Computed values

According to r2SCAN molecular dynamics, the recoil ejection of SiF3 from the surface of initially clean asymmetric-dimer Si(100)-p(2×2) with F added to a coverage of 13.5 × 10¹⁴ atoms/cm² (one run with SiF3 recoiling as a unit at an initial 4.865 eV along the outward normal, bound to the surface by 1 Si–Si bond, its Si starting 1.24 Å below the uppermost atom, 1.18 nm² supercell at 0 K) has a largest slab-atom displacement at the moment the ejected SiF3 comes clear of 0.49 angstrom.